Simulation summary

r2SCAN+rVV10 gives the etch step (*Si)2(*SiBr)SiBr + HF(g) → (*Si)2(*SiBr)SiF + HBr(g) (HF replacing Br) on Br-terminated Si(100)-(2×1) (one Br per dimer atom) (1.18 nm² supercell) (remark: its k-points omit Γ, so the gap may be too wide) an E$_{HOMO}$ − E$_{vac}$ of the slab before reaction of -5.95 eV, a vacuum-aligned LUMO level of the starting slab of -4.47 eV and a highest occupied eigenvalue of the reacted slab, referenced to the vacuum level, with no gas-phase products present of -6.03 eV.
r2SCAN+rVV10 gives a freestanding (100)-oriented antipolar Pbca ZrO$_{2}$ thin film with a thickness of 6 cation layers (Miller indices referred to a 10.1 × 5.3 × 5.1 Å cell, 2 HF adsorbed per 27 Å² surface cell on each side) (remark: not checked against measurements) a mean metal–ligand bond distance ⟨d⟩ in metal layer 1 numbered from the surface and averaged over the two faces of 2.119 Å, a mean metal–ligand bond distance ⟨d⟩ in metal layer 2 numbered from the surface and averaged over the two faces of 2.151 Å and a mean metal–ligand bond distance ⟨d⟩ in metal layer 3 numbered from the surface and averaged over the two faces of 2.150 Å.
r2SCAN predicts that an In atom (bonded to 5 O at 2.03 to 2.24 Å) in amorphous In-Ga-Zn oxide (In:Ga:Zn = 5:1:6) (defect-free, quenched sample 4) (remark: such values missed their lab check, which had only other elements; a learned potential made the glass) has a C_Q(¹¹⁵In) of 193 MHz and an EFG tensor asymmetry of 0.61.
DD-PBE0 on HSE06 geometries gives C on O's site in HfZrO4 in Pc (polar orthorhombic phase, Hf and Zr in alternate (001) planes, charge +1, spin 1/2, on the O site with 2 Hf and 2 Zr at a mean 2.19 Å, about C1 symmetry, nucleus: Hf with 6 O at 2.02 to 2.36 Å and 1 C at 2.53 Å, 2.53 Å from the atom with the most spin) (remark: this charge is never the stable one; the isotropic part lacks core polarization) an A$_{iso}$(¹⁷⁷Hf) of 28.3 MHz and a ¹⁷⁷Hf dipolar HFC A$_{dip}$ (A∥ = A$_{iso}$ + 2A_dip) of 6.88 MHz.
optB88-vdW//rev-vdW-DF2 predicts that gamma′-tetranickel nitride (remark: not checked against measurements) has a harmonic formation enthalpy at 298 K relative to solid Ni and gaseous N$_{2}$ at 1 bar of 0.054 eV per atom.
LAK + Boltzmann transport with a constant relaxation time gives Sc9Ni5Ge8 in Immm (r2SCAN structure, axes a < b < c) (remark: the same calculation in r2SCAN missed its lab check on Hall coefficients for a constant mean free path; a component's sign depends on the scattering that is assumed; may not be converged; so anisotropic that a polycrystal's value can lie far from the mean) an ordinary R$_{H}$ at 295 K (H ∥ a, low-field limit, negative if electron-like) of 7.40 ×10⁻¹⁰ m³/C, a normal Hall coefficient at 295 K (low field along b, negative for n-type conduction) of -0.119 ×10⁻¹⁰ m³/C, a R$_{H}$ (ordinary, B → 0, B ∥ c, T = 295 K, negative if electron-like) of -0.338 ×10⁻¹⁰ m³/C and a directionally averaged low-field Hall coefficient R$_{0}$ at T = 295 K of 2.31 ×10⁻¹⁰ m³/C.
r2SCAN+rVV10 predicts that the etch step CH3Cl(g) → CH3 (on 1 O) + Cl (on 1 Al) (CH3Cl breaking its C-Cl bond) on clean α-Al$_{2}$O$_{3}$(0001) (surface unit cell of 1.37 nm²) has a r(Cl-C) at the TS, bond broken of 2.37 Å and a lower bound on the imaginary frequency of the first-order saddle point of 480 cm^-1.
transition-state theory on ωB97M-V predicts that the gas-phase reaction Ge(acac)2 + H2O → Ge(OH)(acac) + Hacac (acac: acetylacetonato) (remark: not checked against measurements; the barrier from the reactants' complex may be much higher) has a log10 of the pseudo-first-order rate coefficient (s⁻¹) at 200 °C under 100 Pa of the co-reactant of -1.4, a log10 of the pseudo-first-order rate coefficient (s⁻¹) at 300 °C under 100 Pa of the co-reactant of -0.7 and a log10 of the pseudo-first-order rate coefficient (s⁻¹) at 400 °C under 100 Pa of the co-reactant of -0.2.
PBEsol ΔSCF on r2SCAN+rVV10 geometries gives a C atom (bonded to 3 H and O) of intact adsorbed MeOH on bare Al(111) surface (surface coverage 0.91 nm⁻²) (remark: not checked against measurements) a core-level C 1s binding-energy shift (relative to C bonded to 3 H and O in gaseous MeOH, after adding the adsorbate-free surface's work function) of -1.36 eV.
LAK with a full core hole on r2SCAN geometries predicts that an O atom (neighbours In at 2.04 Å (which has 4 O), In at 2.09 Å (5 O), In at 2.14 Å (4 O)) in amorphous In$_{2}$O$_{3}$ (quenched sample no. 3, free of defects, convolved with a 1 eV broadening function, energies calibrated on the observed peak of ZnO) (remark: not checked against measurements; a learned potential made the glass) has an O K-edge absorption intensity at the top of peak 1 of 3 (as a cross section) of 0.87 Mb, an O K-edge XAS intensity at the top of peak 2 of 3 (as a cross section) of 0.87 Mb and a σ$_{abs}$ at the 3rd of 3 O K-edge peaks of 0.32 Mb.
CCSD(T)//ωB97X-D3(BJ) predicts that the electron-impact fragmentation of Mo(CO)(N$_{2}$) gas into the anion Mo(CO)⁻ and the cation N$_{2}$⁺ (remark: not checked against measurements; a ground state's spin is unsure) has a 0 K thermochemical limit for the reaction of 15.22 eV.
r2SCAN gives an O atom (bonded to 4 In; 3.88 Å from the defect) at an O vacancy (charge 0; the missing O was bonded to 3 In and 1 Zn; nearest metals Zn at 1.7 Å, In at 2.1 Å, In at 2.1 Å, In at 2.6 Å and In at 3.5 Å) in a-In–Ga–Zn–O with cation ratio In:Ga:Zn = 2:1:1 (remark: not checked against measurements; a learned potential made the glass; with the core hole its sign may differ) an O 1s XPS binding energy shift (initial-state approximation) referenced to the mean of all O sites in the defect-free film of -0.24 eV and an O 1s binding energy shift in the initial-state approximation, relative to the same atom without the defect of -0.06 eV.
r2SCAN+rVV10//rev-vdW-DF2 predicts that the reaction Mo((CH3)3CN)2(N(CH3)2)2* → Mo(CH3C(CH2)(CH3)N)((CH3)3CN)(N(CH3)2)2* + H* on Mo(321) (remark: this method puts whole depositions too far uphill) has a ΔE$_{rxn}$ (species adsorbed separately) of -1.39 eV.
HSE06 predicts that Ni substituting for Al (NiAl) in Al$_{7}$ScN$_{8}$ in Cm (ordered alloy, Wyckoff position 2a, coordinated by 4 N at an average distance of 1.91 Å) (remark: less sure for a partly filled d or f shell; the host's gap may be too narrow; this method missed its lab check) has a donor level (0/+) above E$_{v}$ of 0.32 eV, a donor level (0/+) below E$_{c}$ of 5.05 eV, an acceptor level (-/0) above E$_{v}$ of 2.05 eV, an acceptor level (-/0) below E$_{c}$ of 3.33 eV, a double acceptor level (2-/-) above E$_{v}$ of 4.49 eV and a double acceptor level (2-/-) below E$_{c}$ of 0.89 eV.
r2SCAN predicts that a Ga atom (bonded to 4 O; 2.16 Å from the defect) at an O vacancy (charge +2; the missing O was bonded to 1 In and 2 Ga; nearest metals Ga at 2.2 Å, In at 2.6 Å, Ga at 3.0 Å, Zn at 3.4 Å and In at 3.5 Å) in amorphous In-Ga-Zn oxide (In:Ga:Zn = 1:3:2) (remark: not checked against measurements; a learned potential made the glass; includes a lasting rearrangement of the glass; without the cell's charged background, about 0.2 eV higher per unit of positive charge; with the core hole its sign may differ) has a Ga 1s XPS binding energy shift (initial-state approximation) referenced to the mean of all Ga sites in the defect-free film of 0.24 eV and a Ga 1s binding energy shift in the initial-state approximation, relative to the same atom without the defect of 0.22 eV.
r2SCAN+rVV10 predicts that a lone cobalt atom on ruthenium (0001) carrying 25% of a monolayer of carbon (remark: the added element's arrangement is assumed) has a minimum adatom–Ru distance at the TS of the lowest-barrier hop of 2.41 Å, a perpendicular height at the transition state for the most favourable hop, referenced to the clean surface's highest atom of 0.97 Å, a Bader charge at the saddle point for the most favorable hop of 0.41 e and an absolute Hirshfeld spin moment of the adatom at the saddle point of the easiest hop of 2.16 μB.